First-principles data

Within harmonic transition-state theory on rev-vdW-DF2, COOH(ads) → CO$_2$(ads) + H(ads) on CoAl(110) with mixed Al/Co termination (remark: this method missed its lab check on barriers) is found to have a decadic logarithm of the forward rate coefficient in s⁻¹ at 200 °C of 4.1, a decadic logarithm of the forward rate coefficient in s⁻¹ at 300 °C of 5.7, a decadic logarithm of the forward rate coefficient in s⁻¹ at 400 °C of 6.8 and a log₁₀(k_−1/s⁻¹), reverse step, per site with θ = 1 for each reacting adsorbate, T = 300 °C of -0.1.
the bond-breaking step BH$_3$* → BH$_2$* + H* on fluorine-precovered ruthenium (0001), 11.8 F nm⁻² (slab cell with a surface area of 1.02 nm²) was studied in harmonic transition-state theory on optB88-vdW//rev-vdW-DF2 (remark: the same calculation in rev-vdW-DF2 missed its lab check on clean surfaces' barriers; the barrier may be too high, as the path starts above the reactants' lowest state), where its decadic logarithm of the forward rate coefficient in s⁻¹ at 200 °C equals 2.5, its decadic logarithm of the forward rate coefficient in s⁻¹ at 300 °C equals 4.5, its decadic logarithm of the forward rate coefficient in s⁻¹ at 400 °C equals 5.9 and its log₁₀(k_−1/s⁻¹), reverse step, per site with θ = 1 for each reacting adsorbate, T = 300 °C equals 8.0.
MoO$_2$Br* dissociation to MoO$_2$* + Br* at the (110) surface of molybdenum was studied in harmonic transition-state theory on RPBE//rev-vdW-DF2 (remark: an earlier saddle may be higher), where its decadic logarithm of the forward rate coefficient in s⁻¹ at 200 °C equals 10.0, its decadic logarithm of the forward rate coefficient in s⁻¹ at 300 °C equals 10.4, its decadic logarithm of the forward rate coefficient in s⁻¹ at 400 °C equals 10.7 and its log₁₀(k_−1/s⁻¹), reverse step, per site with θ = 1 for each reacting adsorbate, T = 300 °C equals 6.8.
the reaction CCHCH2CCCH2CHC* + O* → CCHCH2CCCHCHC* + OH* on Ir(211) was studied in harmonic transition-state theory on r2SCAN+rVV10//rev-vdW-DF2 (remark: the same calculation in rev-vdW-DF2 missed its lab check on barriers), where its log10 of the forward rate constant in s⁻¹ at 200 °C, per site at unit coverages equals 1.6, its log10 of the forward rate constant in s⁻¹ at 300 °C, per site at unit coverages equals 3.6, its log10 of the forward rate constant in s⁻¹ at 400 °C, per site at unit coverages equals 5.0 and its log₁₀(k_−1/s⁻¹), reverse step, per site with θ = 1 for each reacting adsorbate, T = 300 °C equals -1.3.
N atom transfer from adsorbed CH$_2$N to the Si-terminated Mo$_3$Si(110) surface, leaving CH$_2$* was studied in harmonic transition-state theory on r2SCAN+rVV10//rev-vdW-DF2 (remark: the same calculation in rev-vdW-DF2 missed its lab check on barriers), where its decadic logarithm of the forward rate coefficient in s⁻¹ at 200 °C equals -1.9, its decadic logarithm of the forward rate coefficient in s⁻¹ at 300 °C equals 0.8, its decadic logarithm of the forward rate coefficient in s⁻¹ at 400 °C equals 2.7 and its log₁₀(k_−1/s⁻¹), reverse step, per site with θ = 1 for each reacting adsorbate, T = 300 °C equals 3.4.
CH$_3$C(O)N* dissociation to CH$_2$C(O)N* + H* at the (111) surface of copper was studied in harmonic transition-state theory on optB88-vdW//rev-vdW-DF2 (remark: the same calculation in rev-vdW-DF2 missed its lab check on barriers), where its decadic logarithm of the forward rate coefficient in s⁻¹ at 200 °C equals -6.9, its decadic logarithm of the forward rate coefficient in s⁻¹ at 300 °C equals -3.6, its decadic logarithm of the forward rate coefficient in s⁻¹ at 400 °C equals -1.3 and its log₁₀(k_−1/s⁻¹), reverse step, per site with θ = 1 for each reacting adsorbate, T = 300 °C equals 8.4.
Within harmonic transition-state theory on RPBE//rev-vdW-DF2, the reaction Ni(Cp)* + H* → Ni* + CpH* on Ni/Si-terminated NiSi(111) (remark: the saddle is only one stage's, and another may be higher; DFT didn't follow the whole path) is found to have a log10 of the forward rate constant in s⁻¹ at 200 °C, per site at unit coverages of -3.0, a log10 of the forward rate constant in s⁻¹ at 300 °C, per site at unit coverages of -0.2, a log10 of the forward rate constant in s⁻¹ at 400 °C, per site at unit coverages of 1.9 and a log₁₀(k_−1/s⁻¹), reverse step, per site with θ = 1 for each reacting adsorbate, T = 300 °C of 5.1.
the Langmuir–Hinshelwood reaction between Mo(NH)I$_2$* and H* giving Mo(NH)I* and HI* on Mo/N-terminated beta-Mo$_2$N(001) was studied in harmonic transition-state theory on optB88-vdW//rev-vdW-DF2 (remark: the same calculation in rev-vdW-DF2 missed its lab check on barriers; the program warned about an electronic state; only an estimate, as no saddle converged), where its log10 of the forward rate constant in s⁻¹ at 200 °C, per site at unit coverages equals -10.4, its log10 of the forward rate constant in s⁻¹ at 300 °C, per site at unit coverages equals -6.3, its log10 of the forward rate constant in s⁻¹ at 400 °C, per site at unit coverages equals -3.3 and its log₁₀(k_−1/s⁻¹), reverse step, per site with θ = 1 for each reacting adsorbate, T = 300 °C equals 9.2.
Within harmonic transition-state theory on rev-vdW-DF2, the reaction H2* + I* → HI* + H* on Si-terminated TiSi(210) (axes b < c < a) (remark: this method missed its lab check on barriers) is found to have a log10 of the forward rate constant in s⁻¹ at 200 °C, per site at unit coverages of -1.0, a log10 of the forward rate constant in s⁻¹ at 300 °C, per site at unit coverages of 1.3, a log10 of the forward rate constant in s⁻¹ at 400 °C, per site at unit coverages of 3.0 and a log₁₀(k_−1/s⁻¹), reverse step, per site with θ = 1 for each reacting adsorbate, T = 300 °C of 10.2.
the CH$_3$C(CH$_2$)NC + O → CH$_3$C(CH)NC + OH reaction with all species adsorbed on Ni(111) was studied in harmonic transition-state theory on r2SCAN+rVV10//rev-vdW-DF2 (remark: the same calculation in rev-vdW-DF2 missed its lab check on barriers), where its log10 of the forward rate constant in s⁻¹ at 200 °C, per site at unit coverages equals 3.0, its log10 of the forward rate constant in s⁻¹ at 300 °C, per site at unit coverages equals 5.0, its log10 of the forward rate constant in s⁻¹ at 400 °C, per site at unit coverages equals 6.3 and its log₁₀(k_−1/s⁻¹), reverse step, per site with θ = 1 for each reacting adsorbate, T = 300 °C equals 2.9.
Within harmonic transition-state theory on r2SCAN+rVV10//rev-vdW-DF2, NHN* dissociation to N$_2$* + H* at the (111) surface of rhodium (remark: the same calculation in rev-vdW-DF2 missed its lab check on barriers; the saddle is mainly another motion than the bond's breaking; the slab's lower magnetic state isn't used) is found to have a decadic logarithm of the forward rate coefficient in s⁻¹ at 200 °C of 5.9, a decadic logarithm of the forward rate coefficient in s⁻¹ at 300 °C of 7.3, a decadic logarithm of the forward rate coefficient in s⁻¹ at 400 °C of 8.3 and a log₁₀(k_−1/s⁻¹), reverse step, per site with θ = 1 for each reacting adsorbate, T = 300 °C of -4.7.
Within harmonic transition-state theory on optB88-vdW//rev-vdW-DF2, the reaction HCl* + O* → OH* + Cl* on Co(0001) (remark: the same calculation in rev-vdW-DF2 missed its lab check on barriers; the path may rise further; only an estimate, as no saddle converged) is found to have a log10 of the forward rate constant in s⁻¹ at 200 °C, per site at unit coverages of 10.8, a log10 of the forward rate constant in s⁻¹ at 300 °C, per site at unit coverages of 10.9, a log10 of the forward rate constant in s⁻¹ at 400 °C, per site at unit coverages of 11.1 and a log₁₀(k_−1/s⁻¹), reverse step, per site with θ = 1 for each reacting adsorbate, T = 300 °C of 0.4.
Hf(NH$_2$)I(ads) → Hf(NH)I(ads) + H(ads) on HfN(100) with mixed Hf/N termination was studied in harmonic transition-state theory on optB88-vdW//rev-vdW-DF2 (remark: the same calculation in rev-vdW-DF2 missed its lab check on barriers; the program warned about an electronic state; the barrier may be too low, as DFT didn't follow the whole path), where its decadic logarithm of the forward rate coefficient in s⁻¹ at 200 °C equals 5.8, its decadic logarithm of the forward rate coefficient in s⁻¹ at 300 °C equals 7.1, its decadic logarithm of the forward rate coefficient in s⁻¹ at 400 °C equals 8.0 and its log₁₀(k_−1/s⁻¹), reverse step, per site with θ = 1 for each reacting adsorbate, T = 300 °C equals 1.5.
WO$_2$F$_2$* dissociation to WOF$_2$* + O* at the (110) surface of tungsten was studied in harmonic transition-state theory on optB88-vdW//rev-vdW-DF2 (remark: the same calculation in rev-vdW-DF2 missed its lab check on barriers), where its decadic logarithm of the forward rate coefficient in s⁻¹ at 200 °C equals 10.1, its decadic logarithm of the forward rate coefficient in s⁻¹ at 300 °C equals 10.6, its decadic logarithm of the forward rate coefficient in s⁻¹ at 400 °C equals 10.9, its log₁₀(k_−1/s⁻¹), reverse step, per site with θ = 1 for each reacting adsorbate, T = 300 °C equals 5.6 and its common logarithm of the reaction probability per molecule striking the surface from the gas at 300 °C equals 0.0.
Within harmonic transition-state theory on optB88-vdW//rev-vdW-DF2, the reaction CH3CHCHC(CH3)O* → CH3CCHC(CH3)O* + H* on Si-terminated CoSi2(111) (remark: the same calculation in rev-vdW-DF2 missed its lab check on barriers) is found to have a decadic logarithm of the forward rate coefficient in s⁻¹ at 200 °C of 8.8, a decadic logarithm of the forward rate coefficient in s⁻¹ at 300 °C of 9.6, a decadic logarithm of the forward rate coefficient in s⁻¹ at 400 °C of 10.2, a log₁₀(k_−1/s⁻¹), reverse step, per site with θ = 1 for each reacting adsorbate, T = 300 °C of 10.3 and a common logarithm of the reaction probability per molecule striking the surface from the gas at 300 °C of 0.0.
Within harmonic transition-state theory on RPBE//rev-vdW-DF2, ScI$_2$* + H* → ScI* + HI* on Al$_3$Sc(111) (Al/Sc termination) (remark: no saddle, and the path may rise further) is found to have a log10 of the forward rate constant in s⁻¹ at 200 °C, per site at unit coverages of -12.4, a log10 of the forward rate constant in s⁻¹ at 300 °C, per site at unit coverages of -7.7 and a log10 of the forward rate constant in s⁻¹ at 400 °C, per site at unit coverages of -4.3.